DFT-PBEsol gives the surface step with line direction [010] on the (100) plane of Pt [Fm3̄m, cubic] (unreconstructed, one layer high) (remark: the same calculation in r2SCAN+rVV10 missed its lab check) an isolated-step energy per unit length (extrapolated from terrace widths of 5.9 to 13.7 Å) of 58.5 meV/Å.